Task: estimate the RPBE ΔSCF on r2SCAN+rVV10 geometries result for a Br atom (bonded to Ti) of intact adsorbed TiBr4 on Ru(0001) with a quarter monolayer of atomic oxygen adsorbed at hcp hollows in a (2×2) arrangement (adsorption density 0.99 nm⁻²) (remark: not checked against measurements; partly dissociated, with a bond stretched by over 18%; at best metastable, as a reacted form is lower; a bond of the surface opens).
Answer: core-level Br 3d5/2 binding-energy shift (relative to Br bonded to Ti in gaseous TiBr4, after adding the adsorbate-free surface's work function) -2.53 eV

Q: What does r2SCAN on HSE06 geometries give for a Cu-on-Si substitution (Cu$_{Si}$) in 3C-SiC (3C polytype, charge 0, spin 3/2, about Td symmetry, nucleus: Si with 4 C at 1.86 to 1.89 Å, 3.09 Å from the atom with the most spin, mean of 12 alike) (remark: the isotropic part lacks core polarization)?
A: The isotropic ²⁹Si hyperfine coupling a is 4.28 MHz and the axial ²⁹Si hyperfine coupling b (A∥ = a + 2b) is -0.47 MHz.

Q: What does DFT (r2SCAN) give for a Ga atom (bonded to 4 O; 3.40 Å from the defect) at interstitial H (charge -1; as H on metal; nearest metals Ga at 1.7 Å, Ga at 1.8 Å, Ga at 2.6 Å, Zn at 2.7 Å and In at 3.1 Å) in amorphous In-Ga-Zn oxide (In:Ga:Zn = 1:4:1) (remark: not checked against measurements; a learned potential made the glass; usually not the lowest form at this charge; without the cell's charged background, about 0.2 eV higher per unit of positive charge; with the core hole its sign may differ)?
A: The initial-state Ga 1s binding-energy shift (relative to its element's mean in the defect-free film) is -0.23 eV and the initial-state Ga 1s binding-energy shift (relative to the same atom without the defect) is -0.17 eV.

Q: What does HSE06-D3//r2SCAN+rVV10 give for HBr on Ge(111) terminated by one Cl atom per surface Ge atom (0.80 intact molecules per nm²) (remark: not checked against measurements)?
A: The adsorption energy (negative if bound) is -0.18 eV.

Q: What does DFT (PBEsol) give for the band of the S-H stretch of weakly hydrogen-bonded SH2 bonded to Zn (the 3rd highest in wavenumber of 4 such; one mode per cell) on zinc-blende ZnS(110), with one H2S for each top Zn, a third of them split into SH and H (1.2 nm² cell)?
A: The harmonic wavenumber is 2136 cm-1.

Q: What does harmonic transition-state theory on RPBE//rev-vdW-DF2 give for the reaction MoH2Cp2* + O* → MoH2(cyclo[CCHCHCHCH])(Cp)* + OH* on Mo(110) (remark: an adsorbate's ring lies on the surface, and has nearly left its metal)?
A: The log10 of the forward rate constant in s⁻¹ (200 °C, per site at unit coverages) is -3.2, the log10 of the forward rate constant in s⁻¹ (300 °C, per site at unit coverages) is -0.4, the log10 of the forward rate constant in s⁻¹ (400 °C, per site at unit coverages) is 1.6 and the log10 of the backward rate constant in s⁻¹ (300 °C, per site at unit coverages) is 1.5.

Q: What does RPBE on r2SCAN geometries give for one impact of a neutral 50 eV Ar atom on Si(100)-(2×1), with one F on each dimer atom (incident at 75° from the normal, on a line that passes 1.24 Å from F 1.5 Å above the top and 0.74 Å from F 1.5 Å above the top, slab at 0 K) (remark: not checked against measurements; one trajectory, not a mean)?
A: The lasting energy change (of the relaxed slab and whatever left it, at rest, over the untouched slab and the free projectile) is 1.25 eV.

Task: estimate the RPBE result for In_3/CoSi$_2$(111) (bare, Si-Co-Si-terminated) (most stable configuration found, no reaction with the surface) (remark: the same calculation in r2SCAN+rVV10 missed its lab check).
Answer: binding energy per atom against isolated adatoms (positive if bound) -0.08 eV, energy to detach one atom as an isolated adatom -0.13 eV and binding energy per atom against free atoms (positive if bound) 2.59 eV

Task: estimate the transition-state theory on r2SCAN+rVV10 result for one Ne atom in GeS$_2$ in non-crystalline form (at the limiting aperture of a single model cell, centered 2.39 Å from the closest atom of the undeformed glass, with a nearest contact of 2.75 Å from diffusant Ne to network S) (remark: not checked against measurements; a learned potential made the glass; the barrier is only a lower bound for its path; the top is approximate, as no saddle converged; uncertain by an order of magnitude or more; a real film may be far more permeable).
Answer: log10 of the permeability in mol/(m s Pa) (that cell's, dilute gas, 25 °C) -16.9, log10 of the permeability in mol/(m s Pa) (that cell's, dilute gas, 200 °C) -15.6 and log10 of the permeability in mol/(m s Pa) (that cell's, dilute gas, 400 °C) -14.8

Task: estimate the DFT (PBEsol) result for a 5-atom Rh cluster on bare monoclinic ZrO2(-111) (lowest form found, unreacted with the surface) (remark: the same calculation in r2SCAN+rVV10 missed its lab check).
Answer: energy per atom relative to the bulk metal 2.03 eV, binding energy per atom against free atoms (positive if bound) 4.65 eV and energy to split into adsorbed clusters of 3 and 2 atoms 2.55 eV

Task: estimate the r2SCAN+rVV10 result for a shorted capacitor of polar (Pca21) Hf0.5Zr0.5O2 (111) between Rh(111) electrodes (6 cation planes thick, ordered alloy, fcc Rh strained to fit the film, abrupt single-domain model, polarization counted from cubic fluorite, with 1/2 O removed and 1/2 N added for each outermost cation at its top interface) (remark: not checked against measurements).
Answer: difference between the polarities in the two interfaces' mean electron barrier (polarized up minus down) -0.17 eV, energy difference between the polarities (polarized up minus down) -0.05 J/m² and voltage on the top electrode that makes both polarities equally stable (to first order) 0.08 V

Q: What does PW6B95-D3(BJ)//ωB97X-D3(BJ) give for the gas-phase reaction MoH2Cp2 + SiF(OH)(OSiH3)2 → MoH(OSiF(OSiH3)2)Cp2 + H2 (second reactant: a molecular model of a silanol beside a fluoride; surface modeled: silica) (remark: not checked against measurements)?
A: The activation enthalpy at 298 K (from separated reactants, singlet path) is 132.8 kJ/mol.

Q: What does r2SCAN+rVV10 give for an α-In$_2$Se$_3$-structured GaInSe$_2$Te monolayer ordered Se-Ga-Te-In-Se from its bottom face (polar form = fourfold metal below, reversed form = fourfold metal above, evaluated at the polar form's lattice) (remark: not checked against measurements)?
A: The valence band maximum relative to the vacuum above (at 0.13 of the way from Γ to M) is -4.771 eV and the conduction band minimum relative to the vacuum above (at Γ) is -4.304 eV.

Q: What does PBEsol on HSE06 geometries give for a La-on-Hf substitution (La$_{Hf}$) in ferroelectric orthorhombic HfO$_2$ (charge 0, spin 1/2, about C1 symmetry, nucleus: O with 1 O at 2.08 Å and 4 Hf at 2.19 to 2.32 Å, 2.08 Å from the atom with the most spin) (remark: a lower, rearranged state exists; the electron may be partly the host's own)?
A: The isotropic ¹⁷O hyperfine coupling a is -46.4 MHz, the axial ¹⁷O hyperfine coupling b (A∥ = a + 2b) is -54.9 MHz, the quadrupole coupling eQVzz/h of ¹⁷O is -5.05 MHz and the net spin on the atom (in its Voronoi cell) is 0.345 electrons.

Q: What does DFT (r2SCAN) give for an additional Cd atom in porous low-k organosilicate (SiCOH) containing two CH3 groups for every three Si (defect charge 0, ensemble average over cells) (remark: the glass is a bond-switching model)?
A: The Bader charge of Cd (at the transition state of migration) is 0.05 e, the net spin moment (at the transition state of migration) is 0.0 μB, the distance from Cd to its nearest atom (at the transition state of migration) is 3.08 Å and the strain energy of the glass (at the transition state of migration) is 0.02 eV.

Q: What does transition-state theory on r2SCAN+rVV10 give for the reaction N-WCl4* + NH3 + NH3 → N-WCl3(NH2)* + NH3·HCl (co-reactant's ligand exchange; following N-H* + WCl5 → N-WCl4* + HCl; the grafted W is bonded to one N of the surface; one surface proton has also moved) on β-Si$_3$N$_4$ (0001) surface with NH$_2$ and NH densities of 6.0 and 6.0 nm⁻², respectively (cell cross-section 1.50 nm² parallel to the surface) (remark: this method missed its lab check on barriers; the products lie above the transition state)?
A: The log10 of the rate constant of crossing the barrier in s⁻¹ (from the adsorbed state, 100 °C) is -2.8, the log10 of the rate constant of crossing the barrier in s⁻¹ (from the adsorbed state, 200 °C) is 0.4, the log10 of the rate constant of crossing the barrier in s⁻¹ (from the adsorbed state, 300 °C) is 2.4 and the log10 of the rate constant of crossing the barrier in s⁻¹ (from the adsorbed state, 400 °C) is 3.9.